Computed values

LiW2O6 (Immm); r2SCAN; volume 11.4 Å³ per atom
CaCd7Be8O16 (I-4); r2SCANh; computed band gap with spin-orbit coupling 2.95 eV; density 5.83 g/cm³; energy above competing phases 126 meV/atom
DyZnPO (R-3m); HSE06 (remark: 4f levels left out); computed least direct gap 2.01 eV; computed band gap with spin-orbit coupling 1.92 eV
KAgS (Pnma); r2SCAN; volume 31.7 Å³ per atom
Ca₂Fe₂Ni₁₅ (R3̄m); r2SCAN; volume 12.5 Å³ per atom
Ce₃NpO₈ (R3̄m); PBEsol; density 8.36 g/cm³; energy above competing phases 0 meV/atom; states at Fermi level 1.02 per eV per atom
GaTeI (Pnnm); r2SCAN+rVV10; volume 34.7 Å³ per atom
CaMn₂F₆ (P4₂/mnm); HSE06; computed least direct gap 5.44 eV